Calculations on Ta at the Σ19 (116)[1-10] symmetric tilt grain boundary in bcc Mo (1.63 solute atoms per nm²) with DFT-r2SCAN (remark: this method missed its lab check) yield a segregation energy at the most stable site, relative to the most stable site in bulk Mo (negative = bound) of -0.21 eV.